* tetragonal BaSr2Zn [P4/mmm], (110) face, 5.6 Å film: DFT (r2SCAN) E_vac − EF 2.5 eV
* monoclinic Fe5Pd7 [C2/m], (100) face, 13.2 Å film: DFT (PBEsol) E_vac − EF 4.5 eV
* orthorhombic Pd4Te [Fdd2], (010) face, 9.9 Å film: vdW-DF-cx E_vac − EF 4.5 eV
* tetragonal MgPtIn [I4mm], (110) face, 14.7 Å film: mBEEF E_vac − EF 4.4 eV
* PdAuBi6 [R-3], (11-20) surface, 7.0 Å film: hybrid DFT (HSE06) (remark: doubtful) E_vac − EF 4.2 eV
* Au2In3, film with its surfaces parallel to the (0001) planes, about 13 Å thick, with Cu for the outermost In: DFT (PBEsol) E_vac − EF 5.0 eV
* tetragonal Sc2ZrCo3 [P4/mmm], (110) face, 8.8 Å film: hybrid DFT (HSE06) E_vac − EF 4.2 eV
* monoclinic Nb2WMo8 [C2/m], (001) face, 6.8 Å film: DFT (r2SCAN) E_vac − EF 3.6 eV